DFT results

DFT (r2SCAN) gives an O atom (bonded to 2 In, 1 Ga and 1 Zn; 3.07 Å from the defect) at an O vacancy holding one H (charge +1; as H on metal; the missing O was bonded to 1 Ga and 3 Zn; nearest metals Zn at 1.8 Å, Zn at 1.9 Å, Zn at 2.6 Å, Ga at 3.0 Å and In at 3.4 Å) in amorphous form of InGaZnO₄ (remark: not checked against measurements; a learned potential made the glass; without the cell's charged background, about 0.2 eV higher per unit of positive charge; with the core hole its sign may differ) an initial-state O 1s core-level binding energy shift relative to the O average in the defect-free film of 0.44 eV and a defect-induced initial-state shift in the O 1s binding energy of the same atom of 0.06 eV.